Task: estimate the scalar-relativistic PBE0 result for a single gas-phase pair of neutral Cl and Ni atoms (lowest electronic state found, head-on collision, by centre-of-mass energy) (remark: not checked against measurements).
Answer: turning-point distance for a collision energy of 1 eV 1.530 angstrom, turning-point distance for a collision energy of 3 eV 1.467 angstrom, turning-point distance for a collision energy of 10 eV 1.328 angstrom, turning-point distance for a collision energy of 30 eV 1.132 angstrom, turning-point distance for a collision energy of 100 eV 0.884 angstrom and turning-point distance for a collision energy of 300 eV 0.687 angstrom

Task: estimate the scalar-relativistic r²SCAN result for an isolated pair of neutral Cr and Ba atoms (lowest electronic state found, spin-unrestricted).
Answer: S² expectation value at an internuclear distance of 0.7 Å 0.00, S² expectation value at an internuclear distance of 0.8 Å 0.20, S² expectation value at an internuclear distance of 0.9 Å 0.00, S² expectation value at an internuclear distance of 1 Å 0.00, S² expectation value at an internuclear distance of 1.1 Å 0.00 and S² expectation value at an internuclear distance of 1.2 Å 2.01